Simulation summary

crystal & space group & case & functional & theoretical band gap [eV] & expt. \\
\hline
rutile (titanium dioxide) & - & biaxially strained by -1.5% in the (001) plane & DFT (PBE) & 1.8 & unstrained TiO2 (rutile, P42/mnm): band gap = 3.0 eV (bulk) \\
Pb$_{4}$C$_{3}$Ge & No. 115 & biaxially strained by +2% in the (001) plane, cell otherwise fixed & DFT (r2SCAN) & 0.0 & - \\
Ta2Si & I4/mcm & +3% biaxial strain in the (100) plane, other dimensions held & DFT (PBE) & 0.0 & unstrained Ta2Si (I4/mcm): band gap = 0 eV (metallic, no gap) \\
RhRu$_{5}$ & No. 12 & biaxially strained by +0.8% in the (001) plane & DFT (PBEsol) & 0.0 & - \\
CoFeMn$_{2}$V$_{2}$Ti$_{2}$ & No. 99 & +1% uniaxial deformation along [001] & DFT (PBEsol) & 0.0 & - \\
NiZrGe$_{2}$ & No. 31 & - & DFT (PBE) & 0.0 & - \\
gallium telluride & - & two-dimensional (2D) nanosheet, biaxially strained in plane by +2% & DFT-LDA & 1.2 & - \\
MoCoSi$_{4}$ & No. 67 & - & DFT (r2SCAN) & 0.0 & - \\